When Gd₂UO₆ (P3̄m1, no. 164) is calculated with r2SCAN, the density is 9.09 g/cm³, the energy above competing phases is 10 meV/atom and the cohesive energy is 7.06 eV/atom.

We ran r2SCAN on SrZnO (P4/nmm, no. 129) and found that its density is 5.51 g/cm³, its energy above competing phases is 167 meV/atom, its cohesive energy is 3.86 eV/atom and its states at Fermi level is 0.14 per eV per atom.

When Nb₈C (P2₁/m, no. 11) is calculated with r2SCAN, the density is 8.35 g/cm³, the energy above competing phases is 24 meV/atom, the cohesive energy is 6.74 eV/atom and the states at Fermi level is 1.01 per eV per atom.

We ran r2SCAN on La2TiO5 (P21/c) and found that its density is 6.49 g/cm³ and its cohesive energy is 7.00 eV/atom. In the lab, La2TiO5 (Pnma) shows a density of 5500 kg/m³, or 5.5 g/cm³.

When Ag₃Sn₆As (P2/m, no. 10) is calculated with r2SCAN, the density is 6.57 g/cm³, the energy above competing phases is 60 meV/atom, the cohesive energy is 3.06 eV/atom and the states at Fermi level is 0.17 per eV per atom.

When SrOs2As2 (I4/mmm) is calculated with r2SCAN, the density is 10.15 g/cm³, the energy above competing phases is 191 meV/atom, the cohesive energy is 5.17 eV/atom and the states at Fermi level is 0.45 per eV per atom.

When SrSi₂ (strontium disilicide) (Pnma, no. 62) is calculated with r2SCAN, the density is 3.08 g/cm³, the energy above competing phases is 33 meV/atom and the cohesive energy is 4.10 eV/atom. In experiments on SrSi2 (cubic, P4332), the density is 3.35 g/cm³.

When CaMnHf₂Se₆ (Cmc2₁, no. 36) is calculated with r2SCAN, the density is 6.31 g/cm³, the energy above competing phases is 93 meV/atom and the cohesive energy is 4.81 eV/atom.

We ran r2SCAN on Mg₂GaSbN₄ (Pmn2₁, no. 31) and found that its density is 4.79 g/cm³, its energy above competing phases is 0 meV/atom and its cohesive energy is 4.06 eV/atom.

We ran r2SCAN+rVV10 on VAu5BeSb3 (Fmmm) and found that its density is 12.07 g/cm³, its energy above competing phases is 46 meV/atom, its cohesive energy is 3.70 eV/atom and its states at Fermi level is 0.37 per eV per atom.

When PtRh2Se5 (C2/c) is calculated with r2SCAN+rVV10, the density is 8.68 g/cm³, the energy above competing phases is 102 meV/atom, the cohesive energy is 4.30 eV/atom and the states at Fermi level is 0.41 per eV per atom.

When Cu₂RhO₂F (P1̄, no. 2) is calculated with r2SCAN+U, the density is 6.53 g/cm³, the energy above competing phases is 34 meV/atom and the states at Fermi level is 0.04 per eV per atom.

When BiWO₄ (C2/m, no. 12) is calculated with r2SCAN+U, the density is 9.39 g/cm³, the energy above competing phases is 108 meV/atom and the states at Fermi level is 0.09 per eV per atom.

When RhPtInSb (Pmma, no. 51) is calculated with r2SCAN+rVV10, the density is 11.40 g/cm³, the cohesive energy is 4.89 eV/atom and the states at Fermi level is 0.337 per eV per atom.

When Ca3Ti3Cu4 (Pmma) is calculated with r2SCAN, the density is 4.08 g/cm³, the energy above competing phases is 17 meV/atom, the cohesive energy is 3.68 eV/atom and the states at Fermi level is 0.56 per eV per atom.

We ran r2SCAN on NiCuSi2 (P-3m1) and found that its density is 5.58 g/cm³, its energy above competing phases is 125 meV/atom, its cohesive energy is 4.63 eV/atom and its states at Fermi level is 0.33 per eV per atom.